Computed values

compound	space group	case	method	remark	result
NH3(ads) → NH2(ads) + H(ads) on CoAl(110) with mixed Al/Co termination	-	-	rev-vdW-DF2	this method missed its lab check	activation energy from the adsorbed reactant 0.92 eV; ETS − E(gas-phase reactant) -0.03 eV
polar orthorhombic hafnium dioxide	No. 29	interstitial Pd	r2SCAN meta-GGA	-	Bader charge of the Pd atom in charge state +4 1.35 e; Bader charge of the Pd atom in charge state +2 0.76 e; Bader charge of the Pd atom in charge state +1 0.45 e; Bader charge of the Pd atom in charge state 0 0.09 e; Bader charge of the Pd atom in charge state -2 -0.71 e; Bader charge of the Pd atom in charge state -3 -0.92 e
one Li atom on suspended single-layer h-BN with a double vacancy	-	-	rev-vdW-DF2 on r2SCAN+rVV10 geometries	the same calculation in r2SCAN+rVV10 missed its lab check	binding energy at the global-minimum site with respect to the free atom, positive if bound 4.66 eV; penetration transition-state energy vs. free atom -4.16 eV; ΔE at the most stable site, relative to an adatom on the defect-free sheet -4.48 eV; saddle-point energy for permeation through the sheet, relative to an adatom on the pristine sheet -3.98 eV
clean TiN(100)	-	reaction Ru(tmm)(CO)3 → Ru(tmm)(CO)2* + CO* (Ru(tmm)(CO)3 = tricarbonyl(trimethylenemethane)ruthenium) at a full inhibitor layer of acetic acid (bound by AcOH → C2H3O2* + ½ H2; 5.6 per nm²), supercell area 1.78 nm², p_gas = 10 Pa	transition-state theory on rev-vdW-DF2//r2SCAN+rVV10	not checked against measurements; from a constrained structure, not a true saddle; its electronic state is in doubt; with estimated vibrations	Ea(from adsorbed state, 250 °C) in the Arrhenius rate law 3.51 eV; log k (base 10, k in s⁻¹) for the surface reaction from the adsorbed state at 250 °C -22.5; decadic logarithm of the reaction probability per incident molecule at 250 °C -37.4
fluorinated β-Ga2O3(010), with 2.9 terminal F and 8.7 bridging F per nm²	-	surface F atom (bonded to Ga; level with the surface's top heavy atom; one of 4 alike)	r2SCAN on r2SCAN+rVV10 geometries	the surface is metastable, as it has a lower form	Q_Bader of F (ground state) -0.71 e; Bader charge of F with the core hole (hole charge included) 0.04 e
Si(001)-(2×1) with its surface layer replaced by Ge, otherwise H-covered	-	reaction PHC(CH3)3* → PH2* + CH2C(CH3)2(g) (β-hydride elimination; the group's β H atom goes to the P atom that bore the alkyl) at the two atoms of one dimer (Ge-PHC(CH3)3 and Ge-H), cell cross-section 2.36 nm² parallel to the surface	transition-state theory on HSE06-D3(BJ)//r2SCAN+rVV10	not checked against measurements; a lower path may exist	log10(k/s⁻¹) at 400 °C -5.7; log10(k/s⁻¹) at 600 °C -1.1; log10(k/s⁻¹) at 800 °C 1.8; log10(k/s⁻¹) at 1000 °C 3.8
near-interface regular Hf–O bond, a-HfO2 on a-In2O3	-	2.0 Å into the amorphous HfO2 from interface 1, total charge 0, reaction: Hf-O + H2O → Hf-OH + H-O	HISS + transition-state theory with a kT/h prefactor	one path at one site in one model; the bonds that change differ from those named; may include a change elsewhere in the stack; not checked against measurements	base-10 logarithm of the zero-point-corrected forward rate in s⁻¹ at 125 °C -6.5; base-10 logarithm of the zero-point-corrected forward rate in s⁻¹ at 400 °C 1.6; base-10 logarithm of the reverse rate constant (s⁻¹) including zero-point energy at 125 °C -6.0; base-10 logarithm of the reverse rate constant (s⁻¹) including zero-point energy at 400 °C 2.0
adsorbed MoOBr3 on the Mo–Si-terminated t-MoSi2(110) surface (t = tetragonal)	-	-	detailed balance with unit sticking on r2SCAN+rVV10//rev-vdW-DF2	the same calculation in rev-vdW-DF2 missed its lab check on binding energies	log10 of the desorption rate constant in s⁻¹ at 200 °C -33.4; log10 of the desorption rate constant in s⁻¹ at 300 °C -24.3; log10 of the desorption rate constant in s⁻¹ at 400 °C -17.8
Mo2N	I41/amd	interstitial Ru	RPBE on r2SCAN geometries	not checked against measurements; the host's order may not be its lowest; the perfect host can distort, which makes this less sure; the ideal crystal is unstable in this method; a lower, rearranged form of the interstitial may be missing; a lower, disordered structure isn't counted	Ru defect formation energy (reference: elemental bulk Ru) 4.76 eV
h-boron nitride	No. 194	interstitial H neighboring a N-site vacancy, at the measured lattice, charge -1, spin 1/2, about Cs symmetry, nucleus: B with 3 N at 1.44 to 1.47 Å, 2.67 Å from the atom with the most spin, mean of 2 alike	DD-PBE0 on HSE06 geometries	-	isotropic hyperfine parameter a for ¹¹B 1.77 MHz; ¹¹B anisotropic hyperfine constant b (A∥ = a + 2b) 0.82 MHz; ¹¹B quadrupolar coupling constant CQ 3.60 MHz; net unpaired spin inside the atomic Voronoi polyhedron 0.014 electrons
InGaZnO4 quenched into the amorphous state at 3 K ps⁻¹	-	O atom (bonded to 2 In, 1 Ga and 1 Zn; 2.53 Å from the defect) at an O vacancy holding one H (charge -1; as H on metal; the missing O was bonded to 1 In and 2 Ga; nearest metals Ga at 1.6 Å, In at 1.6 Å, Ga at 2.2 Å, In at 3.1 Å and Ga at 3.6 Å)	LAK on r2SCAN geometries	such values missed their lab check; a learned potential made the glass; metals trap two of the electrons, and in HSE06 such forms are almost never as stable as charge +1	¹⁷O quadrupolar coupling constant C_Q 2.69 MHz
gaseous WCl5(NEtMe)	-	name: pentachloro(ethylmethylamido)tungsten	ωB97M-V//ωB97X-D3(BJ)	not checked against measurements; far from the other functionals	vertical EA 3.68 eV; electron affinity E(optimized neutral) − E(optimized anion) 3.91 eV; VDE of the anion 4.07 eV
O vacancy in amorphous In–Ga–Zn–O with a cation ratio In:Ga:Zn of 4:1:1	-	structure 1, 174 atoms per cell, EF = EC, μ = ½E(O2)	r2SCAN meta-GGA	a learned potential made the glass; not checked against measurements	formation energy of the most stable site plus percolation barrier for migration, charge +2 2.56 eV
nickel monosilicide (NiSi)	No. 62	randomly distributed B_Si substitutional defects, 12.0 defects per 100 lattice sites, i.e. 24% of the Si sublattice	DFT (PBEsol)	a cell changed shape, which a film might not allow	typical nearest-neighbour B–B separation 2.92 angstrom; typical separation of B from its nearest Si neighbour 2.40 angstrom; typical separation of B from its nearest Ni neighbour 2.08 angstrom; typical nearest-neighbour Si–Si separation 2.55 angstrom; typical separation of Si from its nearest Ni neighbour 2.25 angstrom; typical nearest-neighbour Ni–Ni separation 2.51 angstrom
Si(100)-(2×1) with one OH and one H coadsorbed on each dimer in a non-alternating arrangement along the row	-	surface O atom (bonded to H and Si; level with the surface's top heavy atom; one of 4 alike)	PBEsol ΔSCF on r2SCAN+rVV10 geometries	-	EB(O 1s) (E_vac = 0, calibrated to one experimental line) 536.57 eV
amorphous TiO2 with 4.1 OH per 100 Å² of surface	-	tricarbonyl(trimethylenemethane)ruthenium adsorbed on a full inhibitor layer of butanethiol (bound by BuSH + OH* → C4H9S* + H2O; 2.7 per nm²), cell footprint 1.46 nm²	transition-state theory on HSE06-D3(BJ)//r2SCAN+rVV10	not checked against measurements; one patch of a glass that a learned potential made; with estimated vibrations	activation energy of non-dissociative desorption at 250 °C (Arrhenius) 0.72 eV; log10 k_des (k_des in s⁻¹) for desorption of the intact molecule at 150 °C 9.0; log10 k_des (k_des in s⁻¹) for desorption of the intact molecule at 250 °C 10.6; log10 k_des (k_des in s⁻¹) for desorption of the intact molecule at 350 °C 11.7
a shorted capacitor of polar (Pca21) Hf0.5Zr0.5O2 (001) between W(110) electrodes	-	8 cation planes thick, ordered alloy, bcc W strained to fit the film, abrupt single-domain model, polarization counted from cubic fluorite, with 1/2 F added for each outermost cation at its top interface, polarized toward the top interface	PBEsol on r2SCAN+rVV10 geometries	not checked against measurements; includes any change in the interface's reconstruction	energy change from the stoichiometric interface (relative to F2 at 0 K, uncorrected) -3.88 eV per F added
bare Ru(0001)	-	reaction Ru(acac)2(CO)2 → Ru(acac)2(CO)* + CO* (Ru(acac)2(CO)2 = bis(acetylacetonato)dicarbonylruthenium), 1.57 nm² cell	RPBE//r2SCAN+rVV10	not checked against measurements	adsorbed-product state energy with respect to the isolated reactants (with annealing of the surface) 0.06 eV
InP	F-43m	ordered alloy with Ga on 1 of 4 In sites, neutral In3GaP4 cell of symmetry P-43m, in tension along [111], other stresses relaxed	r2SCAN meta-GGA	-	transverse strain along [1-10] at 1% tensile strain -0.2 %; transverse strain along [1-10] at 2.5% tensile strain -0.5 %; transverse strain along [1-10] at 5% tensile strain -0.9 %; transverse strain along [1-10] at 7.5% tensile strain -1.3 %; transverse strain along [1-10] at 10% tensile strain -1.6 %; transverse strain along [1-10] at 12.5% tensile strain -1.8 %
gaseous NCl2⁻	-	triplet, in loosely held pieces, anion of: nitrogen dichloride	ωB97X-D3(BJ)	-	d_min(N–Cl) 1.594 angstrom; θ(Cl–N–Cl) 0 deg
formation of [MoO3(C2H4NO2)]⁻ and H2O from [MoO3(OH)]⁻ and C2H5NO2 in aqueous media	-	ligand, in any protonation state: acetohydroxamate	ωB97M-V/SMD//B3LYP-D4 with 12 explicit outer waters plus a DLPNO-CCSD(T) correction found without them	not checked against measurements, and ωB97M-V/SMD's mean absolute error on binding constants is 1.8 log units	decimal logarithm of the equilibrium constant K at 25 °C 5.8
amorphous SiO2 terminated with free OH groups at 1.4 per nm²	-	etch step (*O)3SiF + HF(g) → (*O)2SiF2 + *OH (HF breaking the Si-O back bond), at the Si atom initially bonded to one F (1.58 Å) and three O (1.63, 1.63, 1.65 Å), 1.65 Å bond cleaved, 1.45 nm² surface cell	r2SCAN+rVV10	one patch of a glass that a learned potential made; one site of one small amorphous model; other bonds change too; the surface is metastable, as it has a lower form	Δμ⊥ per cell (initial surface → TS, outward positive) -0.08 e Å; outward supercell dipole with surface-bound products minus that of the starting surface -0.25 e Å
O-substituted wurtzite AlN (anion-site fraction 12.5%) with compensating cation vacancies (cation-site fraction 4.17%)	-	stress: 0, cell: Al46N42O6, polarization reversal path: lowest found without constraints, formula units switched: 48	HSE06 on r2SCAN+rVV10 geometries	not checked against measurements	barrier height for polarization switching 76.1 meV per formula unit
Mo	Im-3m	interstitial B, most stable site, B next to 6 Mo, B taken from B2H6 with release of H2	r2SCAN+rVV10 on rescaled r2SCAN geometries	the same calculation in r2SCAN missed its lab check on heats of solution	energy of solution ΔE_sol (ZPE not included) 1.79 eV; energy of dissolution (r2SCAN ZPVE included) 1.48 eV
electron ionization of gaseous (SiF3)2O with neutral loss of SiF3O to leave SiF3⁺ and 2 free electrons	-	parent molecule: hexafluorodisiloxane	CCSD(T)//ωB97X-D3(BJ)	not checked against measurements	thermodynamic threshold (T = 0 K) 15.61 eV
amorphous multicomponent oxide with In, Ga and Zn cations in a mole ratio of 1:2:1	-	O atom (bonded to 2 In, 1 Ga and 1 Zn; 2.72 Å from the defect) at an O vacancy holding one H (charge -1; as H on metal; the missing O was bonded to 3 In and 1 Ga; nearest metals Ga at 2.3 Å, In at 2.3 Å, In at 2.4 Å, In at 2.5 Å and Zn at 3.1 Å)	LAK on r2SCAN geometries	such values missed their lab check; a learned potential made the glass; it may ionize in a larger cell; metals trap two of the electrons, and in HSE06 such forms are almost never as stable as charge +1; includes a lasting rearrangement of the glass	¹⁷O quadrupolar coupling constant C_Q 1.69 MHz
Si-O bond breaking (Ga silicate cluster: Si(OH)3-OGa(OH)2(H2O), etchant: HF + H3O⁺, solvent: water)	-	explicit solvation by 3 extra waters, 1 molar etchant in preassociated form, associative channel	ωB97M-V/SMD//B3LYP-D4	this method missed its lab check; the metal has fewer neighbors than in many solids, so may react far more easily than its film; the metal may hold too few waters; forms with a further bridge, which can be much lower, were left out	gas-phase ΔEel part of the activation Gibbs energy at 25 °C 49.7 kJ mol⁻¹; implicit solvation contribution to the free energy barrier at 25 °C -10.8 kJ mol⁻¹; ΔZPVE term in ΔG‡ (25 °C) 6.3 kJ mol⁻¹; thermal enthalpy term ΔH‡_therm of the Gibbs energy of activation at 25 °C -5.2 kJ mol⁻¹; entropic contribution (−TΔS‡) to the Gibbs free energy of activation at 25 °C 12.0 kJ mol⁻¹
surface reaction NH2(a) → NH(a) + H(a) on Ir(211) at a pre-existing NH coverage of 9.1 nm⁻²	-	1.09 nm² of surface per periodic cell	RPBE//rev-vdW-DF2	the layer rearranges into a higher form than its reference, and a lower one may exist	activation energy from the adsorbed reactant 1.30 eV; reverse barrier height, Eb,rev, from products at infinite separation on the surface 0.66 eV; change in apparent activation energy relative to the clean surface, both measured from the gas phase 1.13 eV
copper (Cu)	-	substitutional Cd dopant	r2SCAN meta-GGA	the same calculation in PBEsol missed its lab check	triply degenerate eigenvalue of the elastic dipole tensor (> 0 for dilatation of the crystal) 8.6 eV
AlN(000-1):H	-	reaction Mg(C5H5)2(g) + H* → MgC5H5* + C5H6(g) (exchange with a surface group; the molecule's C atom bonds to the surface group's H atom, and the rest of the molecule stays on the surface) at a surface N atom, 0.75 ML H coverage, 1.00 nm² surface cell	HSE06-D3(BJ)//r2SCAN+rVV10	not checked against measurements; includes a rearrangement after desorption	energy of desorption of the gaseous product -0.37 eV
gaseous CoHF	-	name: fluorohydridocobalt	B2GP-PLYP-D3(BJ)//ωB97X-D3(BJ)	not checked against measurements	vertical ionization energy 11.28 eV; adiabatic ionisation energy 10.72 eV
4H-carborundum	-	substitutional Cr on the C site, site 2a, first coordination shell 4 × Si, average site–Si distance 1.89 Å	HSE06 hybrid DFT	-	dNN(Cr–C) at q = +3 2.12 angstrom; Δr(Cr) from the lattice site, q = +3 1.32 angstrom; dNN(Cr–C) at q = +2 2.13 angstrom; Δr(Cr) from the lattice site, q = +2 1.34 angstrom; dNN(Cr–C) at q = +1 2.14 angstrom; Δr(Cr) from the lattice site, q = +1 1.32 angstrom